BaIr4In6, slab cut parallel to the (001) plane, about 10 Å thick, orientation given in the ordered crystal's axes, with aluminum in place of the outermost indium / mBEEF / near-Fermi-level density of states (DOS, window half-width ≈ 0.2 eV): 0.656 states/eV per atom
rhombohedral AgCu3Al3 in R3m, rhombohedral / HSE06 hybrid DFT / near-Fermi-level density of states (DOS, window half-width ≈ 0.2 eV): 0.222 states/eV per atom
rhombohedral ordered Ga0.4Al0.6 in R-3m, rhombohedral / PBEsol+D3(BJ) / near-Fermi-level density of states (DOS, window half-width ≈ 0.2 eV): 0.383 states/eV per atom
orthorhombic MnFeAl2 in Cmcm, orthorhombic / HSE06 hybrid DFT / near-Fermi-level density of states (DOS, window half-width ≈ 0.2 eV): 0.356 states/eV per atom / electron spin polarization in an energy window around E_F: -42.09 % / maximum site-projected spin moment: 3.537 μB
Ni3Sb in I4/mmm / HISS / near-Fermi-level density of states (DOS, window half-width ≈ 0.2 eV): 0.265 states/eV per atom
tetragonal FeIr2Ni in I-4m2, tetragonal / DFT (PBEsol) / near-Fermi-level density of states (DOS, window half-width ≈ 0.2 eV): 1.316 states/eV per atom / average electron speed at the Fermi level: 2.648 10⁵ m/s / electron spin polarization in an energy window around E_F: -19.67 % / G_VRH: 140.0 GPa / Hill Young's modulus E_H: 359.1 GPa / elastic modulus C11: 380.3 GPa
W2Mo8Cr in C2/m, (100) surface, 7.6 Å film / r2SCAN+rVV10 / near-Fermi-level density of states (DOS, window half-width ≈ 0.2 eV): 0.878 states/eV per atom
hexagonal Be2Hf in P6/mmm, hexagonal / DFT (PBEsol) / near-Fermi-level density of states (DOS, window half-width ≈ 0.2 eV): 0.541 states/eV per atom / average electron speed at the Fermi level: 4.882 10⁵ m/s
tetragonal SrNbIr in P4/nmm, tetragonal, (100) surface, t_film = 4.5 Å / DFT-LDA / near-Fermi-level density of states (DOS, window half-width ≈ 0.2 eV): 1.522 states/eV per atom
Ti2RuSi2, slab cut parallel to the (100) plane, approximately 9 Å thick, indexed in the unit cell of the ordered structure / WC / near-Fermi-level density of states (DOS, window half-width ≈ 0.2 eV): 0.702 states/eV per atom
MgYPd, slab cut parallel to the (001) plane, about 13 Å thick, orientation given in the ordered crystal's axes, with lanthanum in place of the outermost yttrium / HSE06 hybrid DFT / near-Fermi-level density of states (DOS, window half-width ≈ 0.2 eV): 0.612 states/eV per atom
cubic CuZnBi in F-43m, cubic, (110) surface, t_film = 4.4 Å / r2SCAN meta-GGA (remark: doubtful) / near-Fermi-level density of states (DOS, window half-width ≈ 0.2 eV): 0.224 states/eV per atom